Calculated properties

A (0001)-oriented surface of Cu2HfP2 (space group P-3m1, No. 164) (12.1 Å slab) was studied in vdW-DF2 (remark: doubtful), where its electron work function equals 4.60 eV. Neutral V_{Ta} (next to 4 Ta and 4 W) in Ta3W (space group P4/mmm, No. 123) (32-atom supercell) was studied in PBEsol (remark: doubtful: the average over energy may be far from the value at the Fermi level itself, and can even change the other way), where its N(E) within ~0.4 eV of E_F equals 1.003 states/eV per atom. Within r²SCAN, a (010)-oriented surface of Ni2GaP (space group P21/c, No. 14) (8.4 Å slab) is found to have a N(E) within ~0.2 eV of E_F of 0.551 states/eV per atom. Pb_{Mo} in B2 Mo0.5W0.5 (25% Pb-doped) was studied in HSE06, where its N(E) within ~0.4 eV of E_F equals 0.631 states/eV per atom. Within vdW-DF-C09, a (001)-oriented surface of YScIr (space group Pnma, No. 62) (17.1 Å slab) is found to have an electron work function of 2.37 eV. Within HSE06, a (11-20)-oriented surface of LaCoPoO6 (space group P312, No. 149) (10.4 Å slab) is found to have an E_vac − E_CBM of 5.48 eV. PtCu2 (space group P-3m1, No. 164) was studied in SevenNet-l3i5 (machine-learned potential), where its volume per atom equals 13.4 A^3/atom. Within r²SCAN, Mg3BeGe4P8 (space group C2, No. 5) is found to have a calculated energy band gap of 1.38 eV. Within PBEsol, a (10-11)-oriented surface of Ta3C2 (space group R-3c, No. 167) (9.0 Å slab) is found to have a N(E) within ~0.2 eV of E_F of 0.540 states/eV per atom. Within HSEsol, Sc3GaCN (space group P-3m1, No. 164) is found to have a N(E) within ~0.4 eV of E_F of 0.404 states/eV per atom. BaO3 (space group Aea2, No. 41) was studied in r²SCAN, where its calculated minimum vertical band gap equals 2.990 eV. Within HISS, a (010)-oriented surface of ZrNbNiP (space group P21/m, No. 11) (3.6 Å slab) (remark: doubtful) is found to have an electron work function of 3.31 eV. Within HSE06, Cd_{Pd} in ScZr2PdCu2Al3 (space group Amm2, No. 38) (substitution level 1/4) is found to have a N(E) within ~0.4 eV of E_F of 0.467 states/eV per atom. Within SevenNet-l3i5 (machine-learned potential), Rh5Co8Ni3 (space group P3m1) is found to have a stiffness matrix element C44 of 59.44 GPa and an isotropic Poisson ratio (VRH) of 0.357. Within r²SCAN, a neutral C vacancy in Hf2CSb (space group P63/mmc) (32-atom cell, from the pure elements) is found to have a formation enthalpy of 3.26 eV. Fe substituting for Mn in TiMnAl2 (space group P4/mmm) (1 in 8) was studied in PBEsol, where its a equals 2.769 Å, its cell length c equals 7.403 Å, its mean distance between the dopant and its 12 nearest neighbours equals 2.630 Å and its change in average atomic volume equals -0.243 %. Within PET-OMAD-S (machine-learned potential), a (010)-oriented surface of Tl2Cu2HfSe4 (space group C2/m, No. 12) (7.7 Å slab) is found to have a surface energy σ of 0.42 J m⁻². Within r²SCAN, neutral Ga_{Sn} in Y3NiGa3Sn2 (space group P31m, No. 157) (supercell size: 27 atoms, reference: pure elements) is found to have a formation enthalpy of -0.12 eV. Within WC, SnHg3Se4 (space group I-42m) is found to have a directionally averaged hole effective mass (harmonic mean) of 0.767 m₀. Within PBEsol, Pt2In3 (space group P-3m1, No. 164) is found to have a N(E) within ~0.4 eV of E_F of 0.235 states/eV per atom. Sn_{Mg} (next to 12 Cu, 1 In and 3 Mg) in Mg3Cu8In (space group P3m1, No. 156) (substitution level 1/9) was studied in r²SCAN, where its energy of substitution equals 0.42 eV. A (001)-oriented surface of MgScGa (space group Pnma, No. 62) (12.4 Å slab) was studied in LDA, where its electron work function equals 4.07 eV. A neutral Ba vacancy in BaPt2Ga2 (space group P4/nmm) (30-atom cell, from the pure elements) was studied in BEEF-vdW (remark: doubtful: it includes the strain energy of another functional's geometry), where its formation enthalpy equals 2.87 eV. Within rev-vdW-DF2, ordered Hf0.75Ti0.25S0.5Se1.5 (space group C2, No. 5) is found to have an enthalpy of formation of -1.37 eV/atom. A (110)-oriented surface of Fe4PtNi (space group Pmmm, No. 47) (8.3 Å slab) was studied in LDA, where its N(E) within ~0.2 eV of E_F equals 1.128 states/eV per atom, its near-E_F spin polarization equals -69.52 % and its largest local magnetic moment (spin contribution) equals 2.870 μB. Within TPSS, Ca4GeTe3S2 (space group P1, No. 1) is found to have a directionally averaged hole effective mass (harmonic mean) of 0.648 m₀ and a mixing energy relative to Ca4GeS5 and Ca4GeTe5 in the I4 structure of 54.53 meV/atom. Within MACE-MPA-0 (machine-learned potential), Cu2InSi (space group P21/m, No. 11) (remark: without LO-TO splitting) is found to have a highest-frequency Γ mode without LO–TO splitting of 304 cm⁻¹. The (010) surface of TaNb2 (space group Cmmm) (13.9 Å film) was studied in PBEsol, where its surface energy σ equals 2.50 J m⁻². HfTa2MoC4 (space group I-4m2, No. 119) was studied in HSE06, where its stiffness matrix element C33 equals 711.4 GPa, its stiffness matrix element C44 equals 183.4 GPa and its isotropic Poisson ratio (VRH) equals 0.223. ScPd6Ge2 (space group P-62m, No. 189) was studied in r²SCAN, where its bulk modulus B equals 149 GPa. Neutral C_{i} in CaMg8Y3 (space group P3m1, No. 156) (36-atom supercell) was studied in HSEsol, where its N(E) within ~0.4 eV of E_F equals 0.654 states/eV per atom. A (001)-oriented surface of Zr5Ni2 (space group C2/c, No. 15) (9.3 Å slab) was studied in r²SCAN, where its calculated energy band gap equals 0.00 eV.